Simulation summary

When Tb2FeC4 (Ibam) is calculated with r²SCAN (remark: 4f moments left out), the site magnetic moment (max.) is 0.60 Bohr magnetons, the μ_0M_s is 0.00 T, the absolute spin polarisation at the Fermi level is 0.00 % and the FM stabilisation energy against the most favourable competing order is -147 meV per magnetic atom.
When YTaC2 (R-3m) is calculated with r²SCAN, the total magnetic moment per atom is 0.00 Bohr magnetons per atom.
When LiCuGa2Te4 (I-4) (temperature: 300, mass of: Li, mass: 107.9) is calculated with Boltzmann equation in r2SCAN, with Li's mass set to 107.9, the relative coherence contribution to the lattice thermal conductivity at room temperature (BTE, r2SCAN, one element's mass changed) is 1.66 %, the relative weight of four-phonon processes in the scattering of heat-conducting phonons at room temperature after changing the mass of one atomic species (r2SCAN Boltzmann transport) is 13.0 %, the phonon mean free path at 50% cumulative lattice thermal conductivity at room temperature (BTE, r2SCAN, one element's mass changed) is 143.5 nm, the κ_ph,a (300 K, r2SCAN BTE, modified mass for one atomic species) is 4.32 W/(m·K), the phonon thermal conductivity along the b axis at room temperature from r²SCAN Boltzmann transport calculations with the mass of one atomic species modified is 4.32 W/(m·K) and the r²SCAN Boltzmann transport lattice thermal conductivity κ_lat along c at room temperature with an artificial mass for one element is 4.55 W/(m·K).
We ran r²SCAN on potassium tetrahydrogallate (KGaH4) (Pnma) and found that its crystallographic density D_x is 2.11 g/cm³, its energy relative to competing phases is -51 meV per atom and its cohesive energy of the solid is 2.43 eV/atom.
We ran AMSET without the carriers' screening of phonons (r2SCAN's bands fitted to HSE06's, with spin-orbit coupling) on ordered KTe0.5Se1.5 (P21/c) and found that its AMSET-calculated electron mobility μ_e at 900 K is 2 cm² V⁻¹ s⁻¹, its maximum n-type power factor at 900 K (AMSET) is 3.7 μW/(cm K²), its n-type Seebeck coefficient S (10¹⁹ cm⁻³, 900 K, AMSET) is -526 μV/K, its maximum n-type thermoelectric figure of merit at 900 K for an assumed κ_L is 0.29, its AMSET electron mobility along the second-best axis at 900 K is 2 cm² V⁻¹ s⁻¹ and its Fröhlich scattering rate for electrons in the pristine material at 900 K is 774.4 per ps.
We ran HSE06 on CdZn2S3 (Cc) and found that its volume is 21.6 Å^3/atom.
When Na2Lu2B2TeO10(010) (P21/c) is calculated with r²SCAN, the valence band maximum below the vacuum level is 5.89 eV.
We ran HSE06, on the structure from r2SCAN, of the electrons alone, at long wavelengths on K2ZnO2 (Ibam) and found that its HSE06 birefringence is 0.099 and its index of refraction calculated with HSE06 is 1.705.
When Na3CuTe2(100) (Pnma) is calculated with r2SCAN+rVV10 (remark: perhaps lowered by a distortion), the surface energy γ is 0.42 J m-2.
When Ca4ZnO5 (I4) is calculated with HSE06, the minimum vertical separation between the two lowest conduction bands near the CBM (HSE06, up to 5 eV) is 2.22 eV and the larger of the average electron and hole effective masses in HSE06 is 2.818 m_e.
When Rb2GeP2 (Ibam) is calculated with G0W0 with the Bethe-Salpeter equation (from r2SCAN) (remark: estimated for the indirect exciton, with the direct one at 2.09 eV), the calculated optical gap E_opt from G_0W_0 plus the Bethe-Salpeter equation is 1.77 eV.
When Ba5Bi2O2 (C2/m) (element: O) is calculated with BSE on r2SCAN, the Bethe-Salpeter exciton binding energy E_b of the first O 1s absorption peak is -1.7 eV and the linear dichroism in O K-edge XAS is 0.88 Mb.
When PdTe5 (P-3m1) is calculated with r2SCAN, for the best-conducting or the mean polarisation (remark: above a zero of ε1 at 0.52 eV that is too damped to count), the lowest plasmon energy (best-conducting or mean polarization) is 17.52 eV.
When Ga2C4As2N2H16S7 (C2/c) is calculated with HSE06, the calculated band-gap energy is 3.78 eV.
When Ca2BiF (P4/nmm) is calculated with BSE on r2SCAN, the linear dichroism in F K-edge XAS is 1.17 Mb and the Bethe-Salpeter exciton binding energy E_b of the first F 1s absorption peak is -0.4 eV.
We ran r²SCAN on Ni3Cu5 (R-3m) and found that its shear modulus G is 73 GPa and its elastic modulus (E) is 192 GPa.